Simulation summary

Task: estimate the PBE result for a neutral antimony monovacancy (site 2 of 2) in trigonal AsIn6P3Sb2 [P3m1, #156] (supercell size: 36 atoms, reference: pure elements) (remark: doubtful).
Answer: ΔEf 1.48 eV

Task: estimate the PBE result for the (11-20) surface of rhombohedral ordered In0.5Al0.5P0.5As0.5 [R3m, #160] (d_slab = 8.1 Å).
Answer: theoretical VBM–CBM gap 1.31 eV

Task: estimate the PET-OMAD-S (machine-learned potential) result for a neutral nitrogen-on-carbon antisite in rhombohedral CHfNTi [R-3m, #166] (supercell size: 32 atoms, reference: pure elements).
Answer: ΔEf -2.15 eV

Task: estimate the LDA+SOC result for rhombohedral SeTeZr [R3m, #160].
Answer: mean magnitude of the group velocity on the Fermi surface 2.116 10⁵ m/s

Task: estimate the r2SCAN result for a neutral sodium monovacancy in monoclinic N3NaSi2 [Cm, #8] (36-site supercell).
Answer: average outward relaxation of the first-neighbor shell around the defect 0.075 angstrom and largest displacement of a host atom 0.157 angstrom

Task: estimate the SevenNet-0+D3(BJ) (machine-learned potential) result for monoclinic S2Se4Sn3 [C2/m, #12].
Answer: atomic volume 24.1 Å³/atom

Task: estimate the PBEsol result for monoclinic SeTe [C2, #5].
Answer: cell parameter a 13.28 angstrom, b 4.159 angstrom, unit-cell parameter c 7.236 angstrom and interaxial angle β in the conventional cell 123.0 degrees

Q: What does PET-MAD-S 1.6 (machine-learned potential) give for Y2Sc3N5 [C2/m]?
A: The ΔHf is -2.08 eV per atom.

Task: estimate the PBE result for the (100) surface of orthorhombic AgAlLi2N2 [Pmn2_1, #31] (d_slab = 6.4 Å) (remark: doubtful: the cells may differ in a second way, such as a distortion that only some of them made, so their differences needn't come from the stated change).
Answer: EA 1.78 eV

Task: estimate the PBE result for a neutral native phosphorus interstitial in rhombohedral ordered AlP0.2As0.8 [R3m, #160] (30-site supercell).
Answer: largest displacement of a host atom 1.089 angstrom

Task: estimate the PET-OMat-S (machine-learned potential) result for MnCoS2 [P-3m1].
Answer: C44 41.54 GPa, Poisson's ratio (Hill) 0.174, longitudinal sound speed in the polycrystalline material 4.750 km/s, shear sound speed (polycrystalline) 2.983 km/s and Debye temperature from elastic wave velocities 406.1 K

Task: estimate the PBEsol result for a neutral carbon interstitial in hexagonal ordered TiSi0.5Ge0.5 [P-6m2, #187] (36-site supercell).
Answer: DOS near EF (about ±0.4 eV) 0.611 states/eV per atom

Q: What does LDA give for a phosphorus dopant on a selenium site (next to 2 Sn and 1 Zr) in monoclinic Se4SnZr [P2/m, #10] (site fraction 1/16)?
A: The DOS near EF (about ±0.4 eV) is 0.303 states/eV per atom.

Q: What does r2SCAN give for a copper dopant on a cadmium site in rhombohedral ordered Cd0.5Hg0.5S0.5Te0.5 [R3m, #160] (site fraction 1/7) (remark: doubtful)?
A: The total spin magnetic moment of the cell is 0.203 μ_B and the maximum local spin moment is 0.049 μ_B.

Q: What does PBE+D3(BJ) give for a sheet of Sc2Te3 [R-3m] (2 layers)?
A: The ionisation energy is 5.13 eV.

Q: What does PBEsol give for TiRuNiAl [P4mm]?
A: The ΔHf is -0.67 eV per atom.